First-principles data

Compound, Space group, System, Method, Result
Hg2Ge2PAs3, #5, "S-for-As substitution (SAs) (site 2 of 2), 8.33% S substitution", hybrid DFT (HSE06), computed gap between the highest occupied and lowest unoccupied levels 0.000 eV
ZrCl2Br2, P2/c, -, r²SCAN+D3(BJ), mass density 3.521 g/cm³; mean nearest-neighbour (NN) spacing 2.484 Å; length of lattice vector a 6.320 Å; b 7.958 Å; cell parameter along the c axis 6.218 Å; β (conventional cell) 103.8 degrees
intermetallic CoNi, #164, -, PBEsol+DMFT, largest lasting magnetic moment of any d shell in the paramagnetic regime 0.770 Bohr magnetons; largest instantaneous d-shell magnetic moment 1.611 Bohr magnetons; quasiparticle mass renormalization 2.142
intermetallic Mg5Bi, -, "film with its surfaces parallel to the (10-10) planes, ~8 Å slab cut parallel to {11-20} of the hexagonal parent structure, with Al occupying the outermost Mg sites", DFT (PBEsol), computed electronic band gap 0.00 eV
PtCoO2 delafossite, -, "Zn-for-Co substitution (ZnCo), 1/7 substitution", hybrid DFT (HSE06), mean density of states in a window of roughly ±0.4 eV centred on EF 0.091 states/eV per atom
cesium yttrium tin chloride (CsYSnCl6), #149, -, DFT (PBEsol), GH 3.35 GPa; aggregate Young's modulus Y (VRH) 9.23 GPa; C11 23.47 GPa; C12 18.40 GPa; C13 8.95 GPa
intermetallic NbPdZn2, -, "film with its surfaces parallel to the (110) planes, around 8 Å in thickness, indices relative to the ordered structure's axes, outermost Nb exchanged for Ti", DFT (PBEsol), mean density of states in a window of roughly ±0.2 eV centred on EF 0.793 states/eV per atom; spin polarization near the Fermi level -2.14 %; largest single-site spin moment (m_max) 0.669 Bohr magnetons
TlSe-type KInS2, I4/mcm, -, hybrid DFT (HSE06), computed largest Eg near the Fermi energy 3.281 eV; computed gap between the highest occupied and lowest unoccupied levels 3.281 eV
intermetallic Rh2CoAl, #225, "(110) surface plane, 6.3 Å slab", hybrid DFT (HSE06), computed electronic band gap 0.00 eV
CsCl-type RhIn, #221, "Ni-for-Rh substitution (NiRh), 25% Ni substitution", HSE12s, mean density of states in a window of roughly ±0.4 eV centred on EF 0.451 states/eV per atom
Ti3NbRu4, P4/mmm, "(110) surface, 10.8 Å film", DFT (r2SCAN), work function 4.54 eV
intermetallic CrCo, #51, "(001) surface plane, 4.3 Å slab", MACE-MPA-0 (machine-learned potential), specific surface energy 2.51 J/m²
iron titanium oxide (Fe2TiO5), #15, "Zr-for-Ti substitution (ZrTi), 1/4 substitution", DFT (PBEsol), total spin magnetic moment of the cell 0.000 Bohr magnetons; largest single-site spin moment (m_max) 3.413 Bohr magnetons
HfZrSbAs, #187, "neutral Sb antisite on the Zr site (SbZr), 32-atom cell, μi = μi(pure element)", DFT (r2SCAN), E_form 3.95 eV
indium aluminum telluride (InAl3Te4), #186, "Ga-for-Al substitution (GaAl) (site 2 of 3), 1/18 substitution", PBE0-1/3, computed largest Eg near the Fermi energy 2.403 eV; computed gap between the highest occupied and lowest unoccupied levels 2.403 eV
intermetallic FePd2Zn, #123, "(110) surface plane, 5.9 Å slab", PBEsol+DMFT, largest lasting magnetic moment of any d shell in the paramagnetic regime 2.929 Bohr magnetons; largest instantaneous d-shell magnetic moment 3.007 Bohr magnetons